Calculated properties

formula, case, method, remark, "O vacancy filling energy relative to ½N₂ (q = 0 empty, q = -1 filled, EF at the CBM, negative if exothermic) [eV]", "O vacancy filling energy relative to ½N₂ (q = +2 empty, q = -1 filled, EF at the CBM, negative if exothermic) [eV]"
N_O defect in melt-quenched amorphous InGaZnO₄ (quench rate: 270 K/ps), "at an O site with original bond lengths of 1.89, 1.95 and 2.10 Å (Zn–O) and 2.17 Å (In–O)", HSE, "a learned potential made the glass; not checked against measurements, and a related check on crystals missed; one site in one model", 0.11, -0.51